Computed values

## MgSbS2Br in C2/m
r²SCAN+rVV10 results
monolayer ionization potential: 6.22 eV
χ (monolayer): 4.20 eV
layer thickness between outermost atomic planes: 4.27 Å
center-to-center distance between adjacent layers in the bulk: 6.30 Å
shortest interlayer contact: 3.03 Å

## CaIBr in P2_1/m
r²SCAN+rVV10 results
monolayer ionization potential: 7.14 eV
χ (monolayer): 2.57 eV
layer thickness between outermost atomic planes: 3.63 Å
center-to-center distance between adjacent layers in the bulk: 6.81 Å
shortest interlayer contact: 4.13 Å